r2SCAN+rVV10 on rev-vdW-DF2 geometries gives an ordered monolayer of the thiol C8H18S (R-SH → RS* + H*, R = octyl, H* on a surface anion) on bare (110) surface of RuO2 (packing density 5.1 molecules/nm², 2 per supercell) (remark: not checked against measurements; r2SCAN+rVV10's magnetism here may be an artefact) a work function of the uncoated surface of 5.61 eV.
BEEF-vdW on rev-vdW-DF2 geometries predicts that an ordered monolayer of the alkyne C8H6 (R-C≡CH → RCC* + ½ H2, R = phenyl) on Al(111) (clean surface) (packing density 4.15 molecules/nm², 2 per supercell) (remark: not checked against measurements) has a work function of the uncoated surface of 4.27 eV.
optB88-vdW on rev-vdW-DF2 geometries gives an ordered monolayer of the carboxylic acid C7HF5O2 (R-COOH → RCOO* + ½ H2, R = pentafluorophenyl) on Au(111) (clean surface) (packing density 3.43 molecules/nm², 2 per supercell) (remark: not checked against measurements; noisy by about 0.05 eV; without the herringbone reconstruction) a work function of the uncoated surface of 5.50 eV.
optB88-vdW on rev-vdW-DF2 geometries gives an ordered monolayer of the thiol C8H18S (R-SH → RS* + ½ H2, R = octyl) on bare RuAl(110) (5.32 molecules per nm², 2 per cell) (remark: not checked against measurements; r2SCAN+rVV10's magnetism here may be an artefact; noisy by about 0.05 eV) a work function of the uncoated surface of 4.91 eV.